Task: estimate the r2SCAN+rVV10 result for O-site N (next to 2 Hf and 1 Mn) in hafnium manganese oxide HfMnO4 in P2/c, monoclinic (1 in 16) (remark: not the ground state).
Answer: total magnetic moment per cell 11 Bohr magnetons and largest atomic spin magnetic moment 2.576 Bohr magnetons

Task: estimate the MEAM (force field) result for the (001) facet of Co8Cu intermetallic in I4/mmm, tetragonal (3.5 Å film).
Answer: surface energy per unit area 1.92 J/m^2

Task: estimate the AM05 result for a (101) thin film of zirconium germanide Zr2Ge (about 10 Å thick, with Fe for the outermost Ge).
Answer: N(E) within ~0.2 eV of EF 0.943 states/eV per atom

Task: estimate the GGA-PBEsol result for the (001) facet of HfTi5Ga6 intermetallic in Immm, orthorhombic (11.9 Å film).
Answer: N(E) within ~0.2 eV of EF 0.803 states/eV per atom

Q: What does SOGGA give for the (0001) facet of NiAu4Sn10 intermetallic in R-3m, rhombohedral (19.9 Å film) (remark: doubtful: it includes the strain energy of another functional's geometry)?
A: The surface energy per unit area is 0.49 J/m^2.

Task: estimate the GGA-PBEsol result for O-site N (next to 2 Sc and 1 Ta) in scandium tantalum niobium oxide Sc2TaNbO8 in Immm, orthorhombic (12.5% N).
Answer: computed HOMO-LUMO gap 0.000 eV

Q: What does DFT-LDA give for a neutral missing In atom (site 3 of 6) in In6AlP6Sb in R3m, rhombohedral (42-atom cell, from the pure elements) (remark: doubtful: it includes the strain energy of another functional's geometry)?
A: The energy of formation is 1.40 eV.

Task: estimate the SOGGA result for the cesium cerium iodide Cs2CeI6 in P-3m1, trigonal.
Answer: atomic volume 43.7 Å3/atom

Task: estimate the r2SCAN+SOC result for a neutral missing Zn atom in barium zinc aluminum germanide BaZn2AlGe in I4mm, tetragonal (25-atom cell, from the pure elements).
Answer: energy of formation 1.05 eV

Task: estimate the HSE06 hybrid DFT result for a neutral missing Cr atom in CrCuAl2 intermetallic in P4/mmm, tetragonal (32-atom cell).
Answer: N(E) within ~0.4 eV of EF 0.278 states/eV per atom, spin polarization ratio near the Fermi energy 4.30 %, total magnetic moment per cell 20.29 Bohr magnetons and largest atomic spin magnetic moment 3.416 Bohr magnetons

Q: What does r2SCAN meta-GGA give for Sc3Ni3Li2ZnAl3 in Imm2, orthorhombic?
A: The polycrystalline transverse sound velocity is 3.514 km s⁻¹ and the Debye temperature from elastic constants is 477.3 K.

Task: estimate the r2SCAN+rVV10 result for Sn-site Al (site 1 of 4) in ordered SnS0.5Se1.5 in P3m1, trigonal (1 in 12).
Answer: computed largest Eg near the Fermi energy 0.594 eV and computed HOMO-LUMO gap 0.000 eV